Computed values

monoclinic ZrO2 (space group No. 14), Mg-La pair (Mg_Zr–La_Zr) by HSE06 hybrid DFT (remark: the host may rearrange around La_Zr–Mg_Zr(0)) => net spin moment (charge 0) 1 μB
CeSe2S (space group No. 11) by HSE06 hybrid DFT => calculated layer band gap 1.49 eV
sinnerite (Cu6As4S9), native Cu interstitial by HSE06 hybrid DFT => transition level above valence band (+1/-1) 0.56 eV, transition level below conduction band (+1/-1) 0.55 eV
post-aragonite BaCO3, Cl atom occupying an O lattice site, site 4e at 0.25 0.55 0.63 by r2SCAN with HSE06 band edges (remark: further charges may be stable) => emission width at 300 K (hole capture at charge 0) 1.03 eV
monoclinic HfO2, Cu-Si pair (Cu_i–Si_Hf) by HSE06 hybrid DFT => binding energy (positive if they attract) (Fermi level at the host's own trapped hole's level) 0.68 eV, binding energy (positive if they attract) (Fermi level at mid-gap) 1.08 eV, binding energy (positive if they attract) (between neutral defects) 1.95 eV
C20H24CuN18O8 (space group No. 2), neutral C vacancy defect, site 2i at 0.42 0.74 0.35, C-rich by r2SCAN+rVV10 => defect formation energy 0.13 eV
Cd2Sn2AsP3 (space group No. 5), vanadium atom occupying a Sn lattice site by HSE06 hybrid DFT => transition level above valence band (0/-1) 0.37 eV, transition level below conduction band (0/-1) 0.60 eV
ZrNF (11-1) surface (space group No. 14), F-terminated, with N beneath, from the bulk band edges by r2SCAN meta-GGA => ionization potential 5.61 eV